Calculated properties

When tetragonal ordered In0.6Ga0.4N (I-4m2, No. 119) is calculated with HSE, the computed bandgap energy is 1.14 eV.
We ran DFT-LDA on orthorhombic AlPtCoRh (Pmmm, No. 47) (up-up-down spin configuration) and found that its computed bandgap energy is 0.00 eV.
When trigonal In2Au3PdCa2 (P3m1, No. 156) (ε_biax = +1% in the (0001) plane) is calculated with HSE, the computed bandgap energy is 0.00 eV.
We ran HSE on Co3CuSn4 (P3m1) and found that its computed bandgap energy is 0.00 eV.
When monoclinic mercury(II) molybdate (HgMoO4) (P2/c, No. 13) is calculated with TPSS, the computed bandgap energy is 1.62 eV.
When tetragonal AlGa2P2As (I4/mmm, No. 139) is calculated with N12-SX, the computed bandgap energy is 0.00 eV.
When monoclinic BiZrPt16 (C2/m, No. 12) is calculated with DFT-LDA, the computed bandgap energy is 0.00 eV.
When orthorhombic KYSrSe3 (Cmcm, No. 63) (in the unit cell of SrYAgSe3) is calculated with HSE, the computed bandgap energy is 1.81 eV.